trigonal Cd<sub>5</sub>ZnSSe<sub>5</sub> in P3m1, -3% biaxial (0001) strain at constant perpendicular cell length; PBEsol; computed minimum direct energy gap 0.510 eV